Compound	System	Theory	Remark	Result
2-atom Al cluster on TiN(111) terminated by a complete NH layer at the positions of the next N layer	lowest-energy flat-lying configuration	r2SCAN+rVV10	an idealized termination	minimum Al–Al distance within the cluster 2.95 Å; shortest distance to a surface N atom 1.92 Å; cluster net charge from Bader analysis 3.02 e; m_s of the cluster (Hirshfeld, net) 0.6 μ_B; adhesion energy relative to the free cluster frozen in its supported geometry (positive = bound) 5.23 eV
Al_4 cluster adsorbed on Cu(111)	most stable 3D or vertical isomer	r2SCAN+rVV10	-	minimum Al–Al distance within the cluster 2.57 Å; shortest distance to a surface Cu atom 2.35 Å; cluster net charge from Bader analysis 2.42 e; m_s of the cluster (Hirshfeld, net) 0.0 μ_B; adhesion energy relative to the free cluster frozen in its supported geometry (positive = bound) 7.80 eV
Al_6 on bare Si(100)-p(2×2) featuring buckled surface dimers, no passivation	most stable 3D or vertical isomer	r2SCAN+rVV10	-	minimum Al–Al distance within the cluster 2.51 Å; shortest distance to a surface Si atom 2.41 Å; m_s of the cluster (Hirshfeld, net) 0.0 μ_B; adhesion energy relative to the free cluster frozen in its supported geometry (positive = bound) 11.34 eV